PBEsol gives monoclinic PdIrGe in Pm, No. 6 a mean distance from Ir to its 4 nearest neighbours of 2.507 Å.